DFT results

At the r2SCAN+rVV10 level, Ag3HfCl8 (C222) shows an electronic density of states N(EF) with SO coupling of 0.37 per eV per atom.
At the r²SCAN level, KPt3O6 (Cmmm) shows an electronic density of states N(EF) with SO coupling of 0.24 per eV per atom and an E_coh (SOC) of 4.15 eV/atom.
At the r²SCAN level, HfTiIr2Cu2Ga2 (P-4m2) shows an electronic density of states N(EF) with SO coupling of 0.66 per eV per atom.
At the r²SCAN level, HfFe (Pm-3m) shows an electronic density of states N(EF) with SO coupling of 0.34 per eV per atom and an E_coh (SOC) of 5.46 eV/atom.
At the r²SCAN level, Pt3Ga2Ge (P21/m) shows an electronic density of states N(EF) with SO coupling of 0.25 per eV per atom.
At the r²SCAN level, HfZrGe (I4/mmm) shows an electronic density of states N(EF) with SO coupling of 0.62 per eV per atom.
At the r²SCAN level, Cr2Rh8Pt (C2/m) shows an electronic density of states N(EF) with SO coupling of 1.04 per eV per atom and an E_coh (SOC) of 5.02 eV/atom.
According to r²SCAN, CaPtN (P42/mmc) has an electronic density of states N(EF) with SO coupling of 0.30 per eV per atom and an E_coh (SOC) of 4.83 eV/atom.